formula & symmetry & case & functional & remark & result & experiment \\
\hline
tetragonal CoCdS2 & P-4m2 & - & DFT-LDA & not the ground state; doubtful: it relaxed to a cell whose proportions differ from the given one's by over 8%; without LO-TO splitting & top optical phonon 321 cm-1 & - \\
hexagonal NiRu2Mo3 & P-6m2 & - & HSE & - & energy of formation 0.18 eV/atom & - \\
tetragonal Ir4ZrMg3 & P4/mmm & - & rev-vdW-DF2 & - & density of states within about 0.2 eV of the Fermi level 0.358 states/eV per atom & - \\
cubic AlN & Fm-3m & - & HSE12 & - & calculated band gap 6.54 eV & AlN (phase not stated): band gap 6.2 eV (298 K, second group's measurement, ±0.1 eV, optical absorption) \\
tetragonal CoZr5 & P4/mmm & in the Ti5Co lattice & HSE & - & calculated band gap 0.00 eV & - \\
BrCl & Cmcm & +1% biaxial strain in the (100) plane & HSE06+D3 & - & longest distance from Cl to its first shell of neighbours 2.374 Å & - \\
trigonal Ga2Cu2SrBa & P-3m1 & - & SCAN+rVV10 & - & volume 24.7 Å³/atom & - \\
HfTa2Ti3N6 & P-6m2 & - & r²SCAN & - & phonon-limited resistivity at 300 K 66.7 μΩ cm & - \\
hexagonal InP & P-6m2 & - & GGA-PBEsol & - & density of states within about 0.2 eV of the Fermi level 0.480 states/eV per atom; mean Fermi velocity 8.686 10⁵ m/s; shear modulus (Hill average) 25.86 GPa; Young's modulus (Hill average) 69.46 GPa; energy relative to the zinc blende structure 347.5 meV/atom; Poisson's ratio (Hill average) 0.343 & InP (F-43m): shear modulus 34 GPa, Young's modulus 86 GPa; InP (zincblende, F-43m): Poisson's ratio 0.37 (single crystal, 300 K, stress and strain within (111) plane, derived from measured elastic constants, ultrasound velocity) \\
tetragonal AlHfS & P4/nmm & - & r²SCAN & - & density 7.373 g/cm³; mean distance to the nearest neighbour 2.616 Å; lattice constant a 3.580 Å; lattice constant c 8.347 Å; mean distance from the Al site to its 4 nearest neighbours 2.532 Å & - \\
CdZnSi2SbP3 & P1 & - & GGA-PBEsol & - & energy of formation -0.14 eV/atom & - \\
rhombohedral Pb2TlKBr6 & R3 & - & PET-MAD-S 1.6 (machine-learned potential) & - & shear modulus (Hill average) 3.60 GPa; Young's modulus (Hill average) 10.10 GPa; elastic constant C11 28.44 GPa; elastic constant C12 19.08 GPa; elastic constant C13 18.25 GPa; elastic constant C33 15.76 GPa & - \\